We ran r2SCAN+U+rVV10 on NbMoCl7 [C2/m] and found that its density is 3.20 g/cm³ and its energy above competing phases is 39 meV/atom.

When orthorhombic Fe2VO4 (vanadium ferrite) [Pmma] is calculated with r²SCAN, the density is 5.07 g/cm³, the energy above competing phases is 38 meV/atom, the cohesive energy is 5.56 eV/atom and the states at Fermi level is 0.38 per eV per atom.